First-principles data

1. ZrSn3Se6Te2 (space group P1, No. 1): rev-vdW-DF2 mean nearest-neighbour (NN) spacing 2.748 Å, unit-cell parameter a 6.903 Å, lattice constant b 7.391 Å, length of lattice vector c 7.426 Å, average bond length from Sn to its 6 closest atoms 2.836 Å
2. CdHg3SSe3 (space group Amm2, No. 38): LAK (remark: doubtful: it includes the strain energy of another functional's geometry) formation energy -0.25 eV/atom
3. Cs3KAg2SbAs (space group Pm): optB86b-vdW directional harmonic mean hole mass ⟨1/m_h*⟩⁻¹ 1.677 m₀, formation energy referenced to the Pm phases of Cs3KAg2Sb2 and Cs3KAg2As2 -3.733 meV per atom
4. In3GaSe3S, Pb_{Ga} in a sheet, sublattice concentration 1/4: r2SCAN workfunction 5.11 eV
5. FePt2 (space group I41/amd), (001) surface, 5.7 Å film: PBEsol+SOC workfunction 5.24 eV
6. Rb3TaSe2Po2 (space group Fmm2, No. 42), (110) facet, slab thickness = 17.0 Å: SCAN+rVV10 IP 4.93 eV
7. Ti3MoNi2 (space group P4/mmm, No. 123), Ti_{Ni}⁰, 24-atom cell, chemical potentials of the pure elements: HSE06 (remark: doubtful: it includes the strain energy of another functional's geometry) E_f 1.30 eV
8. In7GaAs5Sb3 (space group R3m, No. 160), As_{In}⁰ (site 5 of 7), 48-atom cell, chemical potentials of the pure elements: TM (remark: doubtful: it includes the strain energy of another functional's geometry) E_f 1.77 eV
9. YAuO2 (space group P63/mmc, No. 194), (10-10) facet, slab thickness = 12.2 Å: PBEsol E_vac − E_CBM 3.03 eV
10. AlBAs2 (space group R3m, No. 160), (11-20) facet, slab thickness = 7.3 Å: HSE06 E_vac − E_CBM 4.19 eV
11. MgLa3Pt2AuIn2 (space group Amm2, No. 38), Ag_{In}, sublattice concentration 1/8: PET-OMAD-S (machine-learned potential) substitution energy 0.58 eV
12. Ti3NbRu3Co (space group Amm2, No. 38), Al_{Co}, sublattice concentration 1/4: r2SCAN density of states within about 0.4 eV of the Fermi energy 0.462 states/eV per atom, degree of spin polarisation around E_F 21.54 %, total magnetization of the cell 5.459 μ_B, largest atomic spin magnetic moment 1.667 μ_B
13. Hf3RhAu2Al3 (space group P-62m), (10-10) surface, 17.3 Å film: PET-MAD-S 1.6 (machine-learned potential) surface energy per unit area 2.09 J/m²
14. CsCuZrSe3 (space group Cmcm, No. 63), V_{Cs}⁰, 36-atom cell, chemical potentials of the pure elements: r2SCAN E_f 2.81 eV
15. Zr3GaN (space group Cmcm, No. 63): MACE-MPA-0 (machine-learned potential) Debye characteristic temperature from elastic data 426.3 K
16. TiRhPdGa (space group I-4m2), Pb substituting for Ga, 1 in 8: r2SCAN density of states within about 0.4 eV of the Fermi energy 0.562 states/eV per atom